DFT results

According to PBE+U, CsCoGaF6 in Imma, no. 74 has a magnetic moment of 0.00 Bohr magnetons per atom.